Calculated properties

BiRhIrO$_{6}$ (P4$_{2}$nm, No. 102) / r2SCAN / first-neighbor distance r(Ir–O) 1.96 angstrom / first-neighbor distance r(Rh–O) 2.01 angstrom / first-neighbor distance r(Bi–O) 2.16 angstrom